Relaxed structures from a DFT study of perovskite BaTiO3 with 1 In for Ti and 1 interstitial H in 8 formula units; lowest arrangement found, stress-free

They can include metastable forms, forms that only their symmetry keeps from distorting, and reference structures, such as a clean host or a free molecule. Many lattices were held, and may come from another functional. Learned potentials proposed many of the starting structures, and made any amorphous part.

A crystal, started in the perovskite structure (8 Ba, 1 H, 1 In, 24 O and 7 Ti atoms), relaxed in PBEsol with the lattice free:
41
Lattice="8.1748 -0.0173 -0.005 -0.0172 7.9829 0.021 -0.0049 0.021 8.0498" pbc="T T T"
O 2.081 1.918 0.018
O 6.181 1.985 0.05
Ba 4.076 4.039 0.008
Ba 8.111 4.052 0.015
Ba 8.084 7.964 0.02
O 2.089 6.03 0.114
Ti 6.03 2.04 1.929
Ti 1.913 2.056 1.944
O 0.093 1.985 2.001
O 4.204 1.98 2.005
O 2.082 3.891 1.989
O 6.185 3.96 2.014
O 0.062 6 2.014
O 4.204 5.977 2
Ti 1.921 6.109 2.031
O 6.171 7.953 2.009
O 2.095 0.015 2.065
Ti 6.035 6.006 2.07
O 2.1 5.914 3.887
O 2.086 2.013 3.998
Ba 4.074 4.009 4.024
Ba 8.124 4.018 4.035
O 6.152 5.976 3.963
Ba 4.204 7.94 4.016
Ba 8.021 7.958 4.041
O 6.183 1.982 4.065
H 2.096 1.08 4.354
O 2.11 0.197 5.791
Ti 6.022 2.068 5.981
O 6.162 3.963 6.046
In 2.046 6.047 6.021
O 4.232 5.995 6.021
O 8.062 5.992 6.017
O 0.069 2.035 6.104
O 4.205 2.018 6.072
O 2.099 3.897 6.053
Ti 6.128 6.041 6.132
O 6.15 7.98 6.067
Ti 1.894 2.077 6.216
Ba 4.099 0.02 8.039
O 6.151 5.979 8.04

A crystal, started in the perovskite structure (8 Ba, 1 H, 1 In, 24 O and 7 Ti atoms), relaxed in r2SCAN+rVV10 with the lattice free:
41
Lattice="8.1929 -0.0061 -0.0136 -0.0062 8.0136 0.0074 -0.0134 0.0073 8.0872" pbc="T T T"
O 2.085 1.93 0.008
Ba 4.087 4.015 0.023
Ba 8.154 4.041 0.012
Ba 4.103 7.968 0.012
Ba 8.121 7.97 -0.005
O 2.095 6.023 0.115
Ti 1.921 2.047 1.929
O 6.193 0.024 1.967
O 0.102 1.986 1.982
O 4.209 1.984 1.989
O 2.085 3.887 2.006
O 6.199 4.017 1.978
O 0.071 6.015 2.018
O 4.223 5.994 1.999
Ti 1.931 6.113 2.039
Ti 6.038 1.945 2.069
Ti 6.055 5.922 2.068
O 2.088 8.012 2.081
O 2.104 5.938 3.905
O 6.171 6 3.95
O 2.086 2.001 4.007
O 6.192 2.006 3.952
Ba 8.157 4.002 4.046
Ba 4.217 7.923 4.048
Ba 4.088 3.981 4.058
Ba 8.045 7.957 4.051
H 2.088 1.068 4.274
O 2.104 0.163 5.873
O 6.174 0.062 6.04
O 6.175 4.019 6.034
O 4.244 6.021 6.039
O 8.081 6.025 6.029
O 0.074 2.028 6.097
O 4.209 2.018 6.071
O 2.099 3.885 6.068
In 2.054 6.035 6.05
Ti 1.902 2.044 6.227
Ti 6.031 1.955 6.159
Ti 6.145 5.914 6.151
O 6.18 2.025 8.035
O 6.164 6.001 8.046

A crystal, started in the perovskite structure (8 Ba, 1 H, 1 In, 24 O and 7 Ti atoms), relaxed in r2SCAN+rVV10 with the lattice free:
41
Lattice="8.1875 -0.0063 0.0021 -0.0063 8.0189 0.0214 0.002 0.0215 8.0868" pbc="T T T"
O 2.083 1.933 0.016
Ba 8.139 4.05 0.013
O 6.188 2.02 0.073
O 2.094 6.025 0.132
O 6.173 6 0.089
Ti 1.925 2.049 1.933
Ti 6.04 1.954 1.934
O 6.196 0.026 2.034
O 0.105 1.988 2.012
O 4.21 1.986 2.021
O 2.087 3.889 2.015
Ti 6.057 5.933 1.961
O 0.073 6.021 2.05
O 4.224 5.999 2.04
Ti 1.934 6.121 2.045
O 6.2 4.021 2.059
O 2.09 8.017 2.093
O 2.11 5.949 3.92
O 2.092 2.003 4.018
Ba 4.088 3.988 4.028
Ba 8.171 4.006 4.043
Ba 4.215 7.931 4.022
O 6.195 2.017 4.103
O 6.173 6.01 4.09
Ba 8.057 7.97 4.057
H 2.101 1.076 4.313
O 2.113 0.177 5.877
Ti 6.038 1.957 5.995
Ti 6.153 5.918 6.002
O 6.179 0.076 6.092
O 0.083 2.044 6.125
O 4.217 2.035 6.098
O 2.107 3.9 6.074
O 6.182 4.038 6.099
O 4.251 6.04 6.096
O 8.089 6.044 6.095
In 2.064 6.052 6.061
Ti 1.911 2.062 6.235
Ba 4.092 4.04 8.083
Ba 4.107 7.997 8.075
Ba 8.11 7.995 8.089

A crystal, started in the perovskite structure (8 Ba, 1 H, 1 In, 24 O and 7 Ti atoms), relaxed in LDA with the lattice free:
41
Lattice="8.0542 -0.0073 -0.0123 -0.0073 7.9096 0.0196 -0.0121 0.0196 7.9893" pbc="T T T"
O 2.051 1.893 0.015
Ba 4.025 3.967 0.028
Ba 8.013 3.985 0.021
Ba 4.042 7.871 0.022
Ba 7.983 7.868 0.013
O 2.056 5.958 0.111
O 6.087 0.001 1.941
Ti 1.909 2.003 1.936
O 2.06 0.003 2.041
Ti 5.953 1.95 2.034
O 0.079 1.957 1.967
O 4.117 1.959 1.967
O 2.05 3.855 1.978
O 6.091 3.946 1.965
O 0.049 5.929 1.999
O 4.127 5.915 1.983
Ti 5.969 5.874 2.039
Ti 1.919 6.007 2.017
O 6.083 1.975 3.925
O 2.065 5.854 3.862
O 6.065 5.922 3.927
O 2.051 1.972 3.963
Ba 4.02 3.935 4.012
Ba 8.022 3.951 4.005
Ba 4.147 7.834 3.988
Ba 7.917 7.864 4.001
H 2.062 1.045 4.355
O 2.068 0.183 5.734
O 6.069 0.052 5.967
O 0.054 2.015 6.032
O 4.113 2.003 6.007
O 2.064 3.857 6
O 6.068 3.963 5.963
In 2.021 5.979 5.979
O 4.166 5.959 5.973
O 7.948 5.958 5.966
Ti 5.942 1.951 6.067
Ti 6.043 5.868 6.064
Ti 1.888 2.046 6.167
O 6.074 2.003 7.954
O 6.057 5.928 7.97

A crystal, started in the perovskite structure (8 Ba, 1 H, 1 In, 24 O and 7 Ti atoms), relaxed in PBEsol with the lattice free:
41
Lattice="8.1551 0.0054 -0.0161 0.0051 7.9823 0.0191 -0.0159 0.019 8.0737" pbc="T T T"
O 2.082 1.937 0.022
Ba 4.077 3.982 0.036
Ba 8.106 3.996 0.025
Ba 4.098 7.921 0.039
Ba 8.092 7.912 0.024
O 2.094 6.051 0.125
O 6.166 0.016 1.966
Ti 1.92 1.906 1.957
O 0.097 1.982 1.99
O 4.184 1.992 1.995
O 2.079 3.96 2.007
O 6.178 3.991 1.986
Ti 1.932 5.882 2.042
O 0.07 5.967 2.026
O 4.205 5.964 2.005
O 2.086 0.067 2.064
Ti 6.016 1.935 2.077
Ti 6.04 5.889 2.079
O 2.104 5.961 3.907
O 2.077 2.015 4.009
O 6.167 1.993 3.958
O 6.151 5.973 3.958
Ba 4.201 7.879 4.04
Ba 8.032 7.907 4.046
Ba 4.072 3.953 4.073
Ba 8.112 3.965 4.064
H 2.089 1.088 4.381
O 2.098 0.19 5.821
O 6.148 0.057 6.031
O 6.15 4.003 6.03
O 4.231 6.009 6.041
O 8.051 6.01 6.03
O 0.067 2.025 6.11
O 4.183 2.018 6.075
O 2.096 3.889 6.07
In 2.051 6.03 6.052
Ti 6.006 1.941 6.157
Ti 1.896 2.056 6.247
Ti 6.124 5.896 6.152
O 6.151 2.019 8.034
O 6.143 5.979 8.048
